Task: estimate the PET-OMat-S (machine-learned potential) result for V11Cu (Immm).
Answer: bulk modulus B 166 GPa

Q: What does HSE06 give for Al5PtNi2 (I4/mmm)?
A: The bulk modulus B is 156 GPa.

Q: What does PET-OMat-S (machine-learned potential) give for CrPt6As (P4/mmm)?
A: The bulk modulus B is 169 GPa.

Task: estimate the MACE-MPA-0 (machine-learned potential) result for rhombohedral Ca3 O6 Se1 (R3̄, No. 148).
Answer: bulk modulus B 114 GPa